First-principles data

With r2SCAN+rVV10, we obtain for orthorhombic Ni2Se2BrCl (Pmm2) a states at the Fermi level of 0.35 per eV per atom.
Calculations on ZnHfN2 (R-3m) with DFT (r2SCAN) yield a cohesive energy with spin-orbit coupling of 5.34 eV/atom.
Calculations on monoclinic PtMn2Sr8N8 (C2/m) with DFT (r2SCAN) yield a log moment slope with log volume of 0.80 and a hydrostatic bulk modulus of 67.7 GPa.
With DFT (r2SCAN), we obtain for YScMgGa (F-43m) a colour CIELAB (L*) of 79, a colour CIELAB (a*) of 2, a colour CIELAB (b*) of 1 and a colour CIELAB (C*) of 2.
With DFT (r2SCAN), we obtain for Pd8ZnAl2 (Immm) a field gradient Vzz (Zn) of 1.06 ×10²¹ V/m², a field gradient's asymmetry (Zn) of 0.16, a quadrupole coupling size (Zn) of 3.12 MHz, a highest NQR line (Zn) of 0.933 MHz, a field gradient Vzz (Al) of 0.39 ×10²¹ V/m² and a field gradient's asymmetry (Al) of 0.68.
Calculations on α-Rb2Al2O7B2 with DFT (r2SCAN) yield a mean Bader basin volume (Rb) of 26.6 Å³, a mean Bader basin volume (Al) of 3.5 Å³, a mean Bader basin volume (B) of 1.7 Å³ and a mean Bader basin volume (O) of 18.3 Å³.
Calculations on cubic Ag5Th (F-43m) with DFT (r2SCAN) yield a calculated band gap of 0.00 eV.
With DFT (r2SCAN), we obtain for Yb3O4Br (Cmcm) an effective density of valence states at 300 K of 1.8e+20 per cm³, a distance to the next valence band of its spin of 0.00 eV and a distance to the valence top of the other spin of 0.50 eV.
With r2SCAN+rVV10 shifted to the HSE06 gap, we obtain for monoclinic Os2OBr8 (C2/m) a calculated onset above band gap of 0.14 eV, an onset of direct absorption at 10 per μm of 1.42 eV, a direct absorption at 589 nm of 36 per μm and an efficiency of an ideal solar cell 0.5 μm thick by direct absorption of 28.1 %.
With DFT (r2SCAN), we obtain for tetragonal Mo2BiAgO8 (I-4) a shear modulus of 29.4 GPa, a Young's modulus of 79.4 GPa, a Poisson ratio of 0.35, a density of 6.59 g/cm³, a hydrostatic bulk modulus of 88.3 GPa and a universal anisotropy index of 0.55.
With r2SCAN+rVV10 shifted to the HSE06 gap, we obtain for K3NaSe4 (Immm) a refractive index at long wavelengths of 1.95, an electronic permittivity of 3.81, a refractive index at 589 nm of 2.05, a birefringence at long wavelengths of 0.452, a birefringence at 589 nm of 0.585 and an onset of direct absorption at 1 per μm of 2.20 eV.
Calculations on tetragonal PuCs2O5 (P4/mmm) with r2SCAN+rVV10 yield an energy above hull of 96 meV/atom, a cohesive energy of 4.56 eV/atom, a density of 5.26 g/cm³ and a formation energy with spin-orbit coupling of -2.204 eV/atom.
Calculations on triclinic C6H7ClN2O2 (P-1) with r2SCAN+rVV10 yield a field gradient Vzz (Cl) of -4.10 ×10²¹ V/m², a field gradient's asymmetry (Cl) of 0.58, a quadrupole coupling size (Cl) of 8.09 MHz and a highest NQR line (Cl) of 4.27 MHz.
With r2SCAN+rVV10, we obtain for trigonal HgPtRb2H6 (P-3m1) a volume of 21.6 Å³ per atom.
Calculations on monoclinic PtCuSr3O6 (C2/c) with r2SCAN shifted to the HSE06 gap yield a refractive index at 589 nm (along b) of 2.04, a refractive index at 589 nm (at 36° from c) of 2.05 and a refractive index at 589 nm (at 37° from a) of 2.20.
With DFT (r2SCAN), we obtain for tetragonal Sn6Cu3Y2 (I4mm) a calculated band gap with spin-orbit coupling of 0.00 eV.
Calculations on Zr2As2TeS (Imm2) with DFT (r2SCAN) yield a states at Fermi level with spin-orbit coupling of 0.06 per eV per atom.
With DFT (r2SCAN), we obtain for Mg2BiS (R-3m) an elastic constant (C11) of 79.6 GPa, an elastic constant (C12) of 66.1 GPa, an elastic constant (C13) of 27.5 GPa, an elastic constant (C33) of 124 GPa, an elastic constant (C44) of 36.3 GPa and an elastic constant (C14) of 7.1 GPa.
With DFT (r2SCAN), we obtain for rhombohedral In2Cu9Zr (R-3m) a states at the Fermi level of 0.48 per eV per atom.
Calculations on monoclinic Sb2Te3 (C2/m) with r2SCAN+rVV10 yield a mean electron effective mass of 0.18 electron masses.
Calculations on tetragonal Ru2MgCaGe2 (P4mm) with DFT (r2SCAN) yield an interband ε2 (0.5 eV) of 5.5, an interband ε2 (0.75 eV) of 8.1, an interband ε2 (1 eV) of 16, an interband ε2 (1.25 eV) of 28, an interband ε2 (1.5 eV) of 22 and an interband ε2 (2 eV) of 17.
Calculations on monoclinic Au4Sr3Si2 (C2/m) with DFT (r2SCAN) yield an interband ε2 (0.5 eV) of 65, an interband ε2 (0.75 eV) of 58, an interband ε2 (1 eV) of 44, an interband ε2 (1.25 eV) of 23, an interband ε2 (1.5 eV) of 18 and an interband ε2 (2 eV) of 14.
Calculations on orthorhombic VCa2O3 (Immm) with r2SCAN+U yield a quadrupole coupling size (V) of 3.61 MHz and a highest NQR line (V) of 0.769 MHz.
With r2SCAN+rVV10, we obtain for triclinic C8H22I6N2 (P-1) an elastic constant (C44) of 3.9 GPa, an elastic constant (C55) of 12.9 GPa, an elastic constant (C66) of 3.7 GPa, an elastic constant (C14) of -2.1 GPa, an elastic constant (C15) of 9.8 GPa and an elastic constant (C16) of 1.1 GPa.
Calculations on orthorhombic LiKSO4 (Pna2_1) with DFT (r2SCAN) yield an energy above hull of 0.0 meV/atom, a cohesive energy of 4.44 eV/atom and a density of 2.42 g/cm³. Measurements on LiKSO4 (P63) find a density of 2.393 g/cm³ (293 K).
Calculations on monoclinic W2VYO8 (P2/c) with r2SCAN+U yield a mean electron effective mass of 3.90 electron masses.
With DFT (r2SCAN), we obtain for half-Heusler PbAuHo a reflectance (450 nm) of 53 %, a reflectance (550 nm) of 57 %, a reflectance (633 nm) of 57 % and a reflectance (650 nm) of 57 %.
Calculations on orthorhombic ZnCd2Se2S (Cmc2_1) with r2SCAN+rVV10 yield a gap slope with pressure of 47.2 meV/GPa, a calculated gap slope with log volume of -2.91 eV, a calculated least direct gap slope with log volume of -2.91 eV and a hydrostatic bulk modulus of 61.6 GPa.
With DFT (r2SCAN), we obtain for monoclinic BiRhCa4 (C2/c) a states at Fermi level with spin-orbit coupling of 0.40 per eV per atom.
With r2SCAN+rVV10, we obtain for triclinic C2H8AgN2O4Re (P-1) an electron mass (at 19° from b) of 6.5 m_e, an electron mass (at 13° from [111]) of 9.8 m_e and an electron mass (at 10° from [10−1]) of 14 m_e.
With DFT (r2SCAN), we obtain for monoclinic Au2RhLa (C2/c) an interband ε2 (0.5 eV) of 44, an interband ε2 (0.75 eV) of 35, an interband ε2 (1 eV) of 28, an interband ε2 (1.25 eV) of 23, an interband ε2 (1.5 eV) of 21 and an interband ε2 (2 eV) of 17.
With r2SCAN with spin–orbit coupling, we obtain for tetragonal VNa2RbO4 (I-42m) a valence spin splitting of 0.00 meV and a conduction spin splitting of 0.00 meV.